DFT results

compound & space group & theory & result \\
\hline
C54 titanium digermanide & No. 70 & r2SCAN meta-GGA & mean on site force constant (Ti) 165 N/m; mean on site force constant (Ge) 122 N/m \\
Ra2MnCl6 & P21/c & r2SCAN+U+rVV10 & mean on site force constant (Ra) 71 N/m; mean on site force constant (Mn) 91 N/m; mean on site force constant (Cl) 53 N/m \\
SnCa$_4$Te$_5$ & No. 139 & r2SCAN+rVV10 & mean on site force constant (Ca) 63 N/m; mean on site force constant (Sn) 44 N/m; mean on site force constant (Te) 69 N/m \\
sibirskite (CaBO$_3$H) & - & r2SCAN meta-GGA & mean on site force constant (Ca) 139 N/m; mean on site force constant (H) 210 N/m; mean on site force constant (B) 640 N/m; mean on site force constant (O) 365 N/m \\
spinel trinickel tetrasulfide & - & r2SCAN meta-GGA & mean on site force constant (Ni) 182 N/m; mean on site force constant (S) 166 N/m \\
InSbTe3 & R3m & r2SCAN+rVV10 & mean on site force constant (In) 76 N/m; mean on site force constant (Sb) 72 N/m; mean on site force constant (Te) 72 N/m \\
MnGeS3 & P21/c & r2SCAN+rVV10 & mean on site force constant (Mn) 88 N/m; mean on site force constant (Ge) 266 N/m; mean on site force constant (S) 141 N/m \\
M'-yttrium orthotantalate & - & r2SCAN meta-GGA & mean on site force constant (Y) 218 N/m; mean on site force constant (Ta) 591 N/m; mean on site force constant (O) 232 N/m \\
Cs$_2$Sb$_3$O$_{13}$P$_3$ & No. 2 & r2SCAN meta-GGA & mean on site force constant (Cs) 33 N/m; mean on site force constant (Sb) 285 N/m; mean on site force constant (P) 975 N/m; mean on site force constant (O) 312 N/m \\
CuCaF$_5$ & No. 15 & r2SCAN meta-GGA & mean on site force constant (Ca) 139 N/m; mean on site force constant (Cu) 411 N/m; mean on site force constant (F) 121 N/m \\
MgSb2F12 & P-1 & r2SCAN+rVV10 & mean on site force constant (Mg) 173 N/m; mean on site force constant (Sb) 809 N/m; mean on site force constant (F) 172 N/m \\
nickel(II) chromite & No. 46 & r2SCAN+U & mean on site force constant (Ni) 188 N/m; mean on site force constant (Cr) 379 N/m; mean on site force constant (O) 240 N/m \\
AgCsBr$_2$ & No. 129 & r2SCAN+rVV10 & mean on site force constant (Cs) 21 N/m; mean on site force constant (Ag) 45 N/m; mean on site force constant (Br) 44 N/m \\
orthorhombic strontium dihydride & - & r2SCAN meta-GGA & mean on site force constant (Sr) 97 N/m; mean on site force constant (H) 40 N/m \\
ordered MnGa$_{0.5}$Al$_{0.5}$ & No. 47 & r2SCAN meta-GGA & mean on site force constant (Mn) 126 N/m; mean on site force constant (Ga) 116 N/m; mean on site force constant (Al) 130 N/m \\
Si$_2$Se & No. 63 & r2SCAN+rVV10 & mean on site force constant (Si) 229 N/m; mean on site force constant (Se) 130 N/m \\
orthorhombic MgB$_{12}$C$_2$ & - & r2SCAN meta-GGA & mean on site force constant (Mg) 80 N/m; mean on site force constant (B) 393 N/m; mean on site force constant (C) 411 N/m \\
MoGaBa$_2$O$_6$ & No. 139 & r2SCAN+U & mean on site force constant (Ba) 135 N/m; mean on site force constant (Ga) 196 N/m; mean on site force constant (Mo) 466 N/m; mean on site force constant (O) 164 N/m \\
Zn$_2$Ta & No. 194 & r2SCAN meta-GGA & mean on site force constant (Ta) 177 N/m; mean on site force constant (Zn) 143 N/m \\
SnRhAgS$_4$ & No. 74 & r2SCAN meta-GGA & mean on site force constant (Ag) 56 N/m; mean on site force constant (Rh) 271 N/m; mean on site force constant (Sn) 178 N/m; mean on site force constant (S) 157 N/m \\
PtSnS4 & C2/m & r2SCAN+rVV10 & mean on site force constant (Pt) 355 N/m; mean on site force constant (Sn) 194 N/m; mean on site force constant (S) 154 N/m \\
wurtz-stannite CdLi$_2$GeO$_4$ & - & r2SCAN meta-GGA & mean on site force constant (Li) 78 N/m; mean on site force constant (Cd) 155 N/m; mean on site force constant (Ge) 585 N/m; mean on site force constant (O) 231 N/m \\
Co$_2$TeO$_3$Cl$_2$ & No. 11 & r2SCAN+U+rVV10 & mean on site force constant (Co) 155 N/m; mean on site force constant (Te) 436 N/m; mean on site force constant (Cl) 71 N/m; mean on site force constant (O) 218 N/m \\
ordered In$_{1.5}$Ga$_{0.5}$O$_3$ & No. 148 & r2SCAN meta-GGA & mean on site force constant (In) 265 N/m; mean on site force constant (Ga) 261 N/m; mean on site force constant (O) 198 N/m \\